Q: What does rev-vdW-DF2 give for SiC(CH3)(NCH3)2 on a NiSi(010) surface terminated by both Ni and Si atoms (indexed with b < a < c) (remark: the surface itself rearranges; a pose that displaces a surface atom is lower)?
A: The shortest N–Si bond length between adsorbate and surface is 1.75 Å, the shortest N–Ni bond length between adsorbate and surface is 2.12 Å, the shortest Si–Ni bond length between adsorbate and surface is 2.24 Å, the shortest adsorbate-surface Si-Si bond length is 2.35 Å, the maximum C-N bond length within the adsorbate is 1.52 Å and the intra-adsorbate C–C bond length is 1.53 Å.

Task: estimate the rev-vdW-DF2 result for adsorbed SiHN(C(CH3)(NCH3))(CH3) on the Co/Si-terminated (110) surface of CoSi2.
Answer: shortest N–Si bond length between adsorbate and surface 1.76 Å, shortest C–Si bond length between adsorbate and surface 2.02 Å, shortest Si–Co bond length between adsorbate and surface 2.17 Å, shortest adsorbate-surface Si-Si bond length 2.51 Å, maximum C-N bond length within the adsorbate 1.48 Å and intra-adsorbate C–C bond length 1.54 Å

Task: estimate the rev-vdW-DF2 result for SiH3N(CH3)2 adsorbed on Si-terminated C54-TiSi2(111) precovered with 8.8 Si per nm² (1.36 nm² cell).
Answer: shortest N–Si bond length between adsorbate and surface 2.01 Å, r(C–N) within the adsorbate 1.50 Å, r(N–Si) within the adsorbate 1.84 Å and maximum Si-H bond length within the adsorbate 1.49 Å

Task: estimate the r2SCAN+rVV10 result for atomic N adsorbed on 4H-SiC(000-1), with one H on each top C atom (coverage of 1.02 × 10¹⁴ cm⁻²) (remark: a bond of the surface opens).
Answer: shortest bond from adsorbate N to surface Si 1.74 Å and shortest bond from adsorbate N to surface C 1.39 Å

Q: What does rev-vdW-DF2 give for NH adsorbed on Ru/Si-terminated CsCl-type RuSi(110) precovered with 14.4 Si per nm² (0.97 nm² cell)?
A: The shortest N–Si bond length between adsorbate and surface is 1.75 Å and the r(N–H) within the adsorbate is 1.02 Å.